With DFT (PBEsol), we obtain for AlO6ScW (P-31c, no. 163) a hole effective mass (harmonic mean over directions) of 0.917 m0, a Hill shear modulus of 106.9 GPa, an aggregate Young's modulus Y (VRH) of 272.5 GPa, an elastic modulus C11 of 382.3 GPa and an elastic modulus C12 of 162.3 GPa.

Calculations on AuClS2 (C2221, no. 20) (using the AuS2Br cell parameters) with r2SCAN+D3(BJ) yield a wavenumber of the lowest-lying optical phonon at the Brillouin zone centre (negative if imaginary) of 41.45 cm-1.

Calculations on AuPdSn (F-43m, no. 216) with DFT (PBEsol) yield a formation energy from the elements of -0.14 eV/atom.

Calculations on AsLuNbO8Y (I-4m2, no. 119) with PET-OMAD-S (machine-learned potential) (remark: without LO-TO splitting) yield a highest optical phonon frequency at Γ of 886 cm-1.

Calculations on CdZn3S3Se (R3m) with DFT (PBEsol) (remark: doubtful) yield a static εr of 9.6.

With BEEF-vdW, we obtain for Zr5TaAu2 (P-4m2) a near-Fermi-level density of states (DOS, window half-width ≈ 0.2 eV) of 0.942 states/eV per atom.

Calculations on β-O3Te ((0001) plane strained biaxially by -3%) with r2SCAN meta-GGA yield a calculated density of 6.622 g/cc. Experiment gives unstrained O3Te (R-3c) a density of 5.08 g/cm³ (288 to 298 K).

With DFT (PBEsol), we obtain for ordered TaAl1.5In0.5 (Fmmm, no. 69) a near-Fermi-level density of states (DOS, window half-width ≈ 0.2 eV) of 0.625 states/eV per atom, a Hill shear modulus of 35.92 GPa, an aggregate Young's modulus Y (VRH) of 96.07 GPa, a Poisson's ratio (Voigt–Reuss–Hill average) of 0.337, a longitudinal sound velocity vl (polycrystalline) of 4.543 km s⁻¹ and a vt (polycrystal) of 2.251 km s⁻¹.